Simulation summary

1. CaMgSe₂ [Cmcm, No. 63]: r²SCAN hole effective mass (harmonic mean over directions) 0.438 m_e